Simulation summary

Calculations on a neutral Ga-on-Zn antisite in Ga₅ScZn (P4/mmm) (28-atom supercell) with GGA-PBEsol yield an average DOS within approximately ±0.4 eV of the Fermi level of 0.366 states/eV per atom. Calculations on Cu₁₃Ni₂ (P1̄) with HSE (remark: doubtful: it includes the strain energy of another functional's geometry) yield a ΔEf of 0.0 eV per atom.